{"compound": "V2Ru5P", "space_group": "Pbam, #55", "method": "r2SCAN", "elastic tensor component C44 [GPa]": 165, "elastic tensor component C55 [GPa]": 183, "elastic tensor component C66 [GPa]": 125}
{"compound": "ordered In0.5Al0.5P", "space_group": "P-4m2, #115", "method": "r2SCAN", "avg. Bader vol. (In) [Å^3]": 20.8, "avg. Bader vol. (Al) [Å^3]": 6.6, "avg. Bader vol. (P) [Å^3]": 32.2}
{"compound": "Y5AlS4", "space_group": "I4/m", "method": "r2SCAN", "real part of the dielectric function at 633 nm": -1.2, "imaginary dielectric function ε_2(633 nm)": 9.6}
{"compound": "Ba4As2IBr", "space_group": "P2/m, #10", "method": "r²SCAN+rVV10", "unsigned quadrupole coupling constant (QCC) of Br [MHz]": 6.31, "maximum bromine nuclear quadrupole resonance (NQR) frequency [MHz]": 3.33}
{"compound": "SbPO2F6", "space_group": "P-1", "method": "r²SCAN+rVV10", "theoretical smallest direct gap including spin–orbit coupling (SOC) [eV]": 5.63}
{"compound": "Mn2SnS4", "space_group": "Cmmm, #65", "method": "GW (G₀W₀@r²SCAN)", "theoretical electronic band gap [eV]": 1.38}
{"compound": "Dy5Si3C", "space_group": "P63/mcm, #193", "method": "r2SCAN", "average volume per atom [Å³ per atom]": 22.0}
{"compound": "CsNa2AgCl4", "space_group": "Cmcm, #63", "method": "r²SCAN+rVV10 shifted to the HSE06 gap", "threshold energy for direct absorption of 1 per micrometer [eV]": 4.80, "theoretical onset energy in excess of the band gap E_g [eV]": 0.06, "threshold energy for direct absorption of 10 per micrometer [eV]": 5.77, "α_dir(589 nm) [per μm]": 0.00, "maximum theoretical PV efficiency for a 0.5-micrometer-thick absorber (direct absorption only) [%]": 0.0}
{"compound": "Th5GeSb4", "space_group": "I4/m", "method": "r²SCAN+rVV10", "real part of the dielectric function at 633 nm": 8.8, "imaginary dielectric function ε_2(633 nm)": 6.6}
{"compound": "NaLa(SO4)2·H2O", "space_group": "P3121", "method": "r2SCAN", "valence-band hole effective mass within the ab plane [m0]": 8.5}
{"compound": "La8Ga2Ge", "space_group": "C2/m, #12", "method": "r2SCAN", "avg. Bader charge (La) [e]": 0.69, "avg. Bader charge (Ga) [e]": -1.79, "avg. Bader charge (Ge) [e]": -1.95}
{"compound": "Cs2Mg(SeO4)2·6H2O", "space_group": "P21/c", "method": "r2SCAN", "ΔE(VB1–VB2) [eV]": 0.00}
{"compound": "Fr2FeSe2", "space_group": "Ibam, #72", "method": "r²SCAN+rVV10", "V_zz(Fr) [×10²¹ V/m²]": -10.9, "electric field gradient asymmetry η at the francium nucleus": 0.07, "V_zz(Fe) [×10²¹ V/m²]": -0.54, "electric field gradient asymmetry η at the iron nucleus": 0.67, "V_zz(Se) [×10²¹ V/m²]": -5.38, "electric field gradient asymmetry η at the selenium nucleus": 0.48}
{"compound": "Tl3SrGa3I8", "space_group": "R-3m, #166", "method": "r²SCAN+rVV10", "V_zz(Ga) [×10²¹ V/m²]": 0.177, "electric field gradient asymmetry η at the gallium nucleus": 0.37, "unsigned quadrupole coupling constant (QCC) of Ga [MHz]": 0.733, "maximum gallium nuclear quadrupole resonance (NQR) frequency [MHz]": 0.375}
{"compound": "CaPbGeBr6", "space_group": "P-31c, #163", "method": "r²SCAN+rVV10", "number of electrons in occupied 6s states per Pb atom": 2.0, "VBM-referenced center of mass of the occupied Pb 6s partial DOS [eV]": -7.24, "number of electrons in occupied 6p states per Pb atom": 1.3, "number of electrons in occupied 4s states per Ge atom": 2.0, "VBM-referenced center of mass of the occupied Ge 4s partial DOS [eV]": -6.35, "number of electrons in occupied 4p states per Ge atom": 1.6}
{"compound": "NaYP2O7", "space_group": "P21, #4", "method": "r2SCAN", "density of states effective mass for electrons [m0]": 0.55, "CB effective density of states at 300 K [per cm³]": 1e+19, "spacing of the two lowest CBs [eV]": 0.75, "effective hole mass [m0]": 5.7, "hole density-of-states effective mass [m0]": 9.2, "N_v at 300 K [per cm³]": 7e+20}
{"compound": "Au2In", "space_group": "I4/mmm, #139", "method": "r2SCAN", "remark": "metallic, and in good metals electrons carry most of the heat", "electronic thermal conductivity from the Wiedemann–Franz law at 300 K [W/(m·K)]": 82, "B/G": 9.14, "longitudinal speed of sound [km s⁻¹]": 2.79, "transverse elastic wave velocity v_t [km s⁻¹]": 0.86, "mean acoustic wave velocity [km s⁻¹]": 0.98, "Debye characteristic temperature [K]": 109, "κ_ph,min [W/(m·K)]": 0.35}
{"compound": "La6As2Te3S", "space_group": "C2/m", "method": "r²SCAN+rVV10", "V_zz(As) [×10²¹ V/m²]": 0.92, "electric field gradient asymmetry η at the arsenic nucleus": 0.50, "unsigned quadrupole coupling constant (QCC) of As [MHz]": 6.90, "maximum arsenic nuclear quadrupole resonance (NQR) frequency [MHz]": 3.59, "V_zz(S) [×10²¹ V/m²]": -0.59, "electric field gradient asymmetry η at the sulfur nucleus": 0.20}
{"compound": "SrSc2Pd9", "space_group": "R-3m, #166", "method": "r2SCAN", "ρλ figure of merit along the worst transport axis [×10⁻¹⁶ Ω m²]": 24.7}
{"compound": "Ba5InAl5", "space_group": "P-6m2, #187", "method": "r2SCAN", "average volume per atom [Å³ per atom]": 33.1}
{"compound": "CeSnOS2", "space_group": "P4/nmm, #129", "method": "r2SCAN", "density of states at the Fermi level [per eV per atom]": 0.90}
{"compound": "C6H9FO4", "space_group": "P212121, #19", "method": "r²SCAN+rVV10", "ΔE(VB1–VB2) [eV]": 0.00}
{"compound": "Sr4AgAuN", "space_group": "Cmcm", "method": "r2SCAN", "Im ε_inter at ħω = 3 eV": 5.6, "Im ε_inter at ħω = 5 eV": 4.0}
{"compound": "Ti8C3O3N", "space_group": "R-3m", "method": "r2SCAN", "remark": "metallic, and in good metals electrons carry most of the heat", "B/G": 1.74, "longitudinal speed of sound [km s⁻¹]": 8.78, "transverse elastic wave velocity v_t [km s⁻¹]": 5.00, "mean acoustic wave velocity [km s⁻¹]": 5.56, "Debye characteristic temperature [K]": 757, "κ_ph,min [W/(m·K)]": 2.2}
{"compound": "K2Pb2Se2S", "space_group": "C2/m, #12", "method": "r²SCAN+rVV10", "density of states effective mass for electrons [m0]": 0.58, "CB effective density of states at 300 K [per cm³]": 1.1e+19, "spacing of the two lowest CBs [eV]": 0.97, "effective hole mass [m0]": 0.60, "hole density-of-states effective mass [m0]": 1.8, "N_v at 300 K [per cm³]": 6e+19}
{"compound": "TmHg3", "space_group": "P63/mmc, #194", "method": "r2SCAN", "avg. Bader charge (Tm) [e]": 1.67, "avg. Bader charge (Hg) [e]": -0.56}
{"compound": "Ca2Ni6SiB", "space_group": "R-3m, #166", "method": "r2SCAN", "unsigned quadrupole coupling constant (QCC) of B [MHz]": 0.434, "maximum boron nuclear quadrupole resonance (NQR) frequency [MHz]": 0.217}
{"compound": "La4Mg5", "space_group": "I4/mmm, #139", "method": "r2SCAN", "calculated density [g/cm3]": 4.11}
{"compound": "La3Cu4", "space_group": "Cmcm, #63", "method": "r2SCAN", "ρλ figure of merit along the worst transport axis [×10⁻¹⁶ Ω m²]": 19.2}
{"compound": "YCo6Zn6", "space_group": "Immm", "method": "r2SCAN", "Fermi-level DOS projected onto Y 4d orbitals (per eV per Y atom)": 0.54, "Fermi-level DOS projected onto Co 3d orbitals (per eV per Co atom)": 0.28, "Fermi-level DOS projected onto Zn 3d orbitals (per eV per Zn atom)": 0.007}
{"compound": "K3LaGe2O7", "space_group": "P63/mmc, #194", "method": "r²SCAN shifted to the HSE06 gap", "n(E ⊥ c) at 589 nm": 1.65, "index of refraction along c at a wavelength of 589 nm": 1.66}
{"compound": "MgMnSnO4", "space_group": "Imma, #74", "method": "r²SCAN+U", "first-order pressure coefficient of the electronic gap [meV/GPa]": 12.8, "theoretical change in band gap per unit volumetric strain [eV]": -1.85, "theoretical rate of change of the minimum vertical gap with the natural logarithm of volume [eV]": -1.94, "fractional change in magnetic moment per fractional change in volume": 0.03, "bulk modulus B [GPa]": 144}